## fcc Au(111) / bcc W(110) junction, listed bottom to top, 14:15 surface-cell match, strain ≤ 1.3%, close-packed rows parallel
r²SCAN results
remark: an idealized interface
net charge per unit area of the bottom Au from Bader analysis: -4.1 e/nm²
net charge per unit area of the top W from Bader analysis: 4.1 e/nm²

## the fcc Au(111) / fcc Cu(111) junction, listed from the bottom up, matched at 3:4 surface cells, strained by up to 0.1%, each crystal's close-packed rows turned from the last one's by 30°
r²SCAN results
remark: an idealized interface
net charge per unit area of the bottom Au from Bader analysis: -1.6 e/nm²
net charge per unit area of the top Cu from Bader analysis: 1.6 e/nm²